V_Si near the HfSiO4/Si(001) interface, 0.4 Å into the Si from interface 1, the upper (001) face of Si against HfSiO4, at a site bonded to 2 O + 2 Si; HSE06 (remark: one site in one model; a metastable level; includes a wider rearrangement of the stack; not converged with the cell's size; this method missed its lab check); vertical transition level relative to the Si valence band maximum, q = -1 → -2: 1.27 eV; structural relaxation energy after vertical charging, q = -1 to q = -2: 0.41 eV; vertical transition level relative to the Si valence band maximum, q = -2 → -1: 0.51 eV; structural relaxation energy after vertical charging, q = -2 to q = -1: 0.35 eV; offset ΔQ of the potential energy minima in the configuration coordinate diagram, -1/-2: 7.1 amu^½ Å
H_i in the interfacial region of Si3N4 on Si(111), 0.8 Å into the amorphous Si3N4 from interface 2, bonded to 1 N at charge +1, bonded to 1 Si at charge -1; HSE06 (remark: one site in one model; the H stays a proton, with its electrons on the stack's own atoms; this method missed its lab check; includes rebonding); vertical transition level relative to the Si valence band maximum, q = 0 → +1: 0.15 eV; structural relaxation energy after vertical charging, q = 0 to q = +1: 0.42 eV; offset ΔQ of the potential energy minima in the configuration coordinate diagram, +1/0: 7.4 amu^½ Å
interstitial O near the interface of ZrO2/SiO2 on Si(001), 0.9 Å into the amorphous SiO2 from interface 1, the upper (001) face of Si against SiO2, bonded to 2 Si at charge +1, bonded to 2 Si at charge -2; HSE06 (remark: one site in one model; a metastable level; its rebonding leaves an atom further out short of a bond; the defect moves or rebonds away from this site; not converged with the cell's size; this method missed its lab check); vertical transition level relative to the Si valence band maximum, q = 0 → -1: 0.93 eV; structural relaxation energy after vertical charging, q = 0 to q = -1: 0.18 eV; vertical transition level relative to the Si valence band maximum, q = -1 → 0: 0.58 eV; structural relaxation energy after vertical charging, q = -1 to q = 0: 0.17 eV; offset ΔQ of the potential energy minima in the configuration coordinate diagram, 0/-1: 1.8 amu^½ Å
O_i in the interfacial region of HfO2 on Si(001), 0.5 Å into the amorphous HfO2 from interface 1, the upper (001) face of Si against HfO2, bonded to 1 Hf + 2 Si at charge 0, bonded to 1 Hf + 1 Si at charge -2; HSE06 (remark: one site in one model; one charge is only metastable; its rebonding leaves an atom further out short of a bond; the defect moves or rebonds away from this site; not converged with the cell's size; this method missed its lab check; includes rebonding); vertical transition level relative to the Si valence band maximum, q = -1 → 0: 0.54 eV; structural relaxation energy after vertical charging, q = -1 to q = 0: 3.35 eV; offset ΔQ of the potential energy minima in the configuration coordinate diagram, 0/-1: 14.4 amu^½ Å
V_Si near the SiO2/Si(111) interface, 7.8 Å into the Si from interface 2, at a site bonded to 4 Si; HSE06 (remark: one site in one model; one charge is only metastable; a nearby site is lower; a lower state of another sort isn't counted; this method missed its lab check); vertical transition level relative to the Si valence band maximum, q = +1 → 0: 0.29 eV; structural relaxation energy after vertical charging, q = +1 to q = 0: 0.32 eV; offset ΔQ of the potential energy minima in the configuration coordinate diagram, +1/0: 9.8 amu^½ Å